Computed values

With PBE0-D3(BJ)/SMD//B3LYP-D4 with 12 explicit outer waters, we obtain for the aqueous equilibrium [Ce(C4H4O6)(H2O)6]²⁺ ⇌ [Ce(C4H4O6)(OH)(H2O)4]⁺ + H2O + H⁺ (ligand, in any protonation state: L-tartrate) (remark: the same calculation in ωB97M-V/SMD missed its lab check; the method's mean absolute error on like measurements is 2.2 log units) a pKa value at 25 °C of -0.1.
With ωB97M-V/SMD//B3LYP-D4 with no outer waters and a literature proton hydration energy, we obtain for the aqueous equilibrium [WO2(C2H4O2)2(OH)2] ⇌ [WO2(C2H3O2)2(OH)(H2O)]⁻ + H⁺ (ligand, in any protonation state: acetate) (remark: this method missed its lab check; the method's mean absolute error on like measurements is 4.1 log units) a pKa value at 25 °C of -0.6 and a ΔG°_rxn(25 °C) of -3.4 kJ mol⁻¹.
With PBE0-D3(BJ)/SMD//B3LYP-D4 with no outer waters and a literature proton hydration energy, we obtain for the protolytic equilibrium [Te(HO2)(OH)3] ⇌ [TeO(HO2)(OH)2]⁻ + H⁺ in aqueous medium (ligand, in any protonation state: peroxide) (remark: the same calculation in ωB97M-V/SMD missed its lab check; the method's mean absolute error on like measurements is 4.1 log units) a pKa value at 25 °C of 8.4.
With PBE0-D3(BJ)/SMD//B3LYP-D4 with no outer waters and a literature proton hydration energy, we obtain for the reaction [Y(H2PO4)(H2O)7]²⁺ + H2O = [Y(HPO4)(H2O)8]⁺ + H⁺ in water (ligand, in any protonation state: phosphate) (remark: the same calculation in ωB97M-V/SMD missed its lab check; the method's mean absolute error on like measurements is 4.1 log units) a pKa value at 25 °C of 7.4.
With ωB97M-V/C-PCM//B3LYP-D4 with no outer waters and a literature proton hydration energy, we obtain for [Pt(C2H7NO)(H2O)2]²⁺(aq) ⇌ [Pt(C2H6NO)(H2O)2]⁺(aq) + H⁺(aq) (ligand, in any protonation state: ethanolamine) (remark: the same calculation in ωB97M-V/SMD missed its lab check) a pKa value at 25 °C of -5.1.
Calculations on the dissociation step [Sr(H3SiO4)(H2O)6]⁺ = [Sr(H3SiO4)(OH)(H2O)5] + H⁺ (aqueous) (ligand, in any protonation state: silicate) with r2SCAN-D4/SMD//B3LYP-D4 with 12 explicit outer waters (remark: the same calculation in ωB97M-V/SMD missed its lab check; the method's mean absolute error on like measurements is 2.6 log units) yield a pKa value at 25 °C of 9.1.
With r2SCAN-D4/SMD//B3LYP-D4 with no outer waters and a literature proton hydration energy, we obtain for the protolytic equilibrium [NbO(C2H3O2)(OH)2(H2O)2] ⇌ [NbO(C2H3O2)(OH)3(H2O)]⁻ + H⁺ in aqueous medium (ligand, in any protonation state: acetate) (remark: the same calculation in ωB97M-V/SMD missed its lab check; the method's mean absolute error on like measurements is 4.0 log units) a pKa value at 25 °C of 4.3.
With r2SCAN-D4/SMD//B3LYP-D4 with 12 explicit outer waters, we obtain for the aqueous equilibrium [As(H3SiO4)(OH)2] ⇌ [As(H2SiO4)(OH)2]⁻ + H⁺ (ligand, in any protonation state: silicate) (remark: the same calculation in ωB97M-V/SMD missed its lab check; the method's mean absolute error on like measurements is 2.6 log units) a pKa value at 25 °C of 7.2.
With r2SCAN-D4/SMD//B3LYP-D4 with no outer waters and a literature proton hydration energy, we obtain for [Au(CH3N5)(OH)(H2O)2]²⁺(aq) ⇌ [Au(CH3N5)(OH)2(H2O)]⁺(aq) + H⁺(aq) (ligand, in any protonation state: 5-aminotetrazolate) (remark: the same calculation in ωB97M-V/SMD missed its lab check; the method's mean absolute error on like measurements is 4.0 log units) a pKa value at 25 °C of -9.1.
Calculations on the dissociation equilibrium [Hg(C2H7NO)(H2O)3]²⁺ ⇄ H⁺ + [Hg(C2H7NO)(OH)]⁺ + 2 H2O in aqueous medium (ligand, in any protonation state: ethanolamine) with r2SCAN-D4/SMD//B3LYP-D4 with 12 explicit outer waters (remark: the same calculation in ωB97M-V/SMD missed its lab check; the method's mean absolute error on like measurements is 2.6 log units) yield a pKa value at 25 °C of 1.1.
With r2SCAN-D4/SMD//B3LYP-D4 with 12 explicit outer waters, we obtain for the aqueous equilibrium [Hf(HPO4)(H2PO4)(OH)(H2O)3] ⇌ [Hf(HPO4)2(OH)(H2O)2]⁻ + H2O + H⁺ (ligand, in any protonation state: phosphate) (remark: the same calculation in ωB97M-V/SMD missed its lab check; the method's mean absolute error on like measurements is 2.6 log units) a pKa value at 25 °C of -0.2.
Calculations on the aqueous equilibrium [Sr(HSO4)(H2O)7]⁺ ⇌ [Sr(SO4)(H2O)7] + H⁺ (ligand, in any protonation state: sulfate) with r2SCAN-D4/SMD//B3LYP-D4 with 12 explicit outer waters (remark: the same calculation in ωB97M-V/SMD missed its lab check; the method's mean absolute error on like measurements is 2.6 log units) yield a pKa value at 25 °C of 0.6.